formula & space group & functional & B0 [GPa] \\
\hline
Er4P3Te & P6_3/mmc, #194 & DFT-r2SCAN & 89 \\
Mg3Au2Zn & Cmmm, #65 & DFT-r2SCAN & 79 \\
epsilon-AuSn2 & - & DFT-r2SCAN & 67 \\
ZrTi2O6 & C2/m, #12 & DFT-r2SCAN & 168 \\
ThHf2N4 & Pnma, #62 & DFT-r2SCAN & 211 \\
CeNiGa & Pnma, #62 & DFT-r2SCAN & 68 \\
Sr7Cu44As23 & Fm-3m, #225 & DFT-r2SCAN & 96 \\
In2SeS2 & I4_1md, #109 & r2SCAN+rVV10 & 21 \\
potassium tetracyanothallate(III) & I4_1/a, #88 & r2SCAN+rVV10 & 14 \\
Li3Al2CrO6 & C2/m, #12 & DFT-r2SCAN & 151 \\
CoRu3 & P-6m2, #187 & DFT-r2SCAN & 291 \\
Ni2Ir & I4/mmm, #139 & DFT-r2SCAN & 248 \\